Crystal; Symmetry; Case; Method; Remark; Result
amorphous InGaZnO4; -; "Zn atom (bonded to 4 O; 3.04 Å from the defect) at interstitial H (charge -1; as H on metal; nearest metals Zn at 1.6 Å, Zn at 1.7 Å, Zn at 3.0 Å, Ga at 3.1 Å and Zn at 3.2 Å)"; r²SCAN; "such values missed their lab check; a learned potential made the glass; usually not the lowest form at this charge"; "nuclear quadrupole coupling constant C_Q of ⁶⁷Zn 32.1 MHz; η (EFG) 0.26"
aqueous ligand exchange [In(H₂O)₆]³⁺ + C₄H₄O₅²⁻ → [In(C₄H₄O₅)(H₂O)₃]⁺ + 3 H₂O; -; ligand, in any protonation state: L-malate; ωB97M-V/SMD//B3LYP-D4 with 12 explicit outer waters; "this method missed its lab check; the method's mean absolute error on like measurements is 1.8 log units"; "binding constant expressed as log10 K at 25 °C 8.9; ΔG°_rxn(25 °C) -50.7 kJ/mol"
tetragonal barium titanate; -; Ti-site Co, under the most favourable growth conditions for the dopant, Δμ_Co = -1.57 eV and Δμ_Ti = -8.32 eV relative to the elemental phases; r2SCAN with HSE06 band edges; "the perfect host is probably unstable at 0 K; not checked against measurements"; "formation energy at the VBM for charge state -3 6.94 eV; formation energy ΔE_f with the Fermi level at the center of the bandgap 0.58 eV"
4H-silicon carbide; P6₃mc; Si-site Mg, 4H polytype, charge +1, spin 3/2, on the quasi-cubic site of Si, about C3v symmetry, nucleus: Si with 4 C at 1.86 to 1.90 Å, 1.86 Å from the atom with the most spin, mean of 6 alike; DD-PBE0 on HSE06 geometries; -; Voronoi spin population of the atom 0.006 electrons
Ir(111) clean surface; -; "reaction Cl* + SiMe3* → SiMe3Cl (ligand's removal by a reducing agent's fragment; following SiMe3Cl → SiMe3* + Cl*; the grafted Si is bonded to one Ir of the surface), cell cross-section 1.02 nm² parallel to the surface"; r2SCAN+rVV10; -; "ΔE_ZPE of activation 0.01 eV; change in the reaction energy on including ZPE, with the products fully separated 0.02 eV"
tetragonal tungsten disilicide; I4/mmm; diffusion of interstitial Ni; r²SCAN; "not checked against measurements; may not be converged with the cell's size; a lower path may be missing"; solution energy at the highest saddle point, relative to bulk Ni 5.73 eV
electron-induced heterolytic cleavage HfCl₂ → HfCl⁺ + Cl⁻ in the gas phase; -; -; ωB97M-V//ωB97X-D3(BJ); "not checked against measurements; spin-contaminated"; thermochemical threshold at 0 K 8.66 eV
Ar + Ti system (two neutral atoms in free space); -; spin treatment: unrestricted, state: lowest found; scalar-relativistic MP2; unlike r2SCAN's; "N_α − N_β at R = 0.8 Å 0.00; N_α − N_β at R = 1.1 Å 2; N_α − N_β at R = 1.8 Å 2; N_α − N_β at R = 2 Å 2; N_α − N_β at R = 2.2 Å 2; N_α − N_β at R = 2.4 Å 2"
Cl-terminated Si₀.₅Ge₀.₅(100)-(2×1) surface with one Cl per dimer atom; -; "etch step (*Si)SiCl3 → *SiCl + SiCl2(g) (SiCl2 leaving; once the site has reacted with 2 Cl2), simulation cell with a 1.22 nm² cross-section parallel to the surface"; transition-state theory on RPBE//r2SCAN+rVV10; "r2SCAN+rVV10 missed its lab check on barriers; includes the strain of a crowded layer; one random arrangement of the alloy; the products lie above the transition state"; "log10[k(25 °C)/s⁻¹] for crossing the barrier 4.6; log10[k(250 °C)/s⁻¹] for crossing the barrier 8.3; log10[k(600 °C)/s⁻¹] for crossing the barrier 10.3"
gas-phase ion-pair process e⁻ + TiF₃(NH₂) → TiF₃⁺ + NH₂⁻ + e⁻; -; -; CCSD(T)//ωB97X-D3(BJ); not checked against measurements; thermochemical threshold at 0 K 12.30 eV
AlHF(ads) → AlH(ads) + F(ads) on Al-terminated γ-TiAl(110); -; -; RPBE//rev-vdW-DF2; -; activation energy from the adsorbed reactant 0.46 eV
oxygen vacancy with incorporated fluorine near the interface between amorphous HfO₂ and the amorphous SiO₂ beneath it; -; 1.2 Å into the a-HfO₂ from interface 1; r²SCAN; "one site in one model; a nearby site is lower; a lower state of another sort isn't counted; a lower structure may be missing; includes a wider rearrangement of the stack; not checked against measurements"; "passivation energy with respect to molecular F₂ for E_F at midgap of amorphous HfO₂ (exothermic < 0) -5.35 eV; defect passivation energy using HF precursor, 1/2 H₂ released, mid-gap Fermi level of amorphous HfO₂ (negative = energy released) -2.53 eV"
polar o-phase (Pca21) Hf₀.₅Zr₀.₅O₂ (111) layer between two grounded Cu (111) contacts; -; 6 cation layers thick, ordered alloy, fcc Cu strained to match the film, abrupt interfaces, single domain, polarization relative to cubic fluorite; RPBE on r2SCAN+rVV10 geometries; "not checked against measurements; the electrode is strained by up to 5.7%"; out-of-plane electric field E_film (negative if opposed to the polarization P) -0.8 MV/cm
reaction of [Co(H₂O)₆]²⁺ with CH₃S⁻ in water to give [Co(CH₃S)(H₂O)₅]⁺ and H₂O; -; ligand, in any protonation state: methanethiolate; ωB97M-V/C-PCM//B3LYP-D4 with no outer waters; the same calculation in ωB97M-V/SMD missed its lab check; binding constant expressed as log10 K at 25 °C 12.6
RhAl; Pm-3m; randomly placed interstitial H atoms, 6.1 per 100 lattice sites; r2SCAN on PBEsol geometries; -; "approximate Rh share of the projected DOS at the Fermi level 95 %; approximate Al share of the projected DOS at the Fermi level 5 %; approximate H share of the projected DOS at the Fermi level 0.0 %"
gas-phase dissociation TiMe⁻ → Ti + CH3⁻; -; -; ωB97M-V//ωB97X-D3(BJ); "not checked against measurements; a ground state's spin is unsure"; ΔE of dissociation at 0 K 2.80 eV
gas-phase reaction GaCl2(O2CH) → GaHCl2 + CO2; -; -; PBE0-D3(BJ); -; "size of the imaginary frequency along the reaction coordinate at the transition state 540 cm^-1; interatomic distance between carbon and hydrogen in the transition state, for the bond that breaks 1.507 Å; interatomic distance between gallium and oxygen in the transition state, for the bond that breaks 2.013 Å; forming Ga-H bond length in the transition state 1.696 Å"
orthorhombic intermetallic Ni₅Al₃; Cmmm; Ni monovacancy, cell chosen so that a < b; r2SCAN + transition-state theory with r2SCAN vibrations; this method missed its lab check on diffusion in compounds; log10 D_d ∥ b (defect diffusivity in cm²/s, T = 300 °C) -14.3
α-alumina; R3̄c; interstitial Mo atom, charge 0, atom: O with 4 Al at 1.85 to 2.16 Å and 1 Mo at 2.19 Å, 2.2 Å from the defect; PBEsol ΔSCF on r2SCAN geometries; such values missed their lab check; O 1s core-level binding energy shift from the defect-free crystal -0.29 eV
F + Hg system (two neutral atoms in free space); -; lowest state identified, negative values mean the mercury end is negative; scalar-relativistic r2SCAN; -; μ(R = 2 Å) 2.77 D
CH₃C(O)₂CHC(CH₃)O* → CH₃C(CH)O* + CH₃C(O)O* on Ni(111); -; -; RPBE//rev-vdW-DF2; not checked against measurements; energy of reaction with all species adsorbed separately -1.84 eV
clean Cu(111) surface; -; "reaction HexSH → C6H13S* + H* (by S-H scission; HexSH = hexanethiol), cell footprint 0.88 nm²"; rev-vdW-DF2//r2SCAN+rVV10; "r2SCAN+rVV10 missed its lab check on barriers; crowded by its periodic images"; activation energy from the adsorbed state 0.47 eV
reaction H2* + F* → HF* + H* on Si-terminated hexagonal MoSi2(10-11); -; -; harmonic transition-state theory on RPBE//rev-vdW-DF2; DFT didn't follow the whole path; "log10 k_fwd (s⁻¹ per site, unit coverages) at 200 °C -6.1; log10 k_fwd (s⁻¹ per site, unit coverages) at 300 °C -3.4; log10 k_fwd (s⁻¹ per site, unit coverages) at 400 °C -1.5; log10 of the reverse rate constant in s⁻¹ at 300 °C, per site at unit coverages 4.0"
w-aluminum nitride; -; interstitial H atom paired with Al-site B, q = +1; r²SCAN; such values missed their lab check; "initial-state N 1s core-level binding-energy shift relative to the perfect crystal (single atom 1.8 Å from the defect center, lower value of the 2 inequivalent sites at that distance) 1.38 eV; average initial-state N 1s core-level shift (CLS, binding-energy scale) from pristine bulk for 2 atoms in the shell 1.8 Å from the defect center, higher in value of the shell's 2 environments 1.47 eV; initial-state N 1s core-level binding energy shift relative to the pristine crystal for an atom 1.9 Å from the defect center 0.95 eV; initial-state N 1s core-level binding energy shift relative to the pristine crystal for an atom 3.0 Å from the defect center 0.43 eV"